DFT results

| Crystal | System | Method | Remark | Mean absolute ¹¹⁵In quadrupolar coupling constant C_Q over all sites [MHz] | Site-averaged magnitude of the ¹¹⁵In NMR quadrupolar coupling C_Q (16 sites with 5 O in the first coordination shell) [MHz] | Site-averaged magnitude of the ¹¹⁵In NMR quadrupolar coupling C_Q (8 sites with 6 O in the first coordination shell) [MHz] |
|---|---|---|---|---|---|---|
| low-density a-InGaZnO4 model with ρ = 5.53 g·cm⁻³ | 24 In atoms, pristine, quenched model 4 | HSE06 on r2SCAN geometries | such values missed their lab check, which had only other elements; a learned potential made the glass | 239 | 248 | 222 |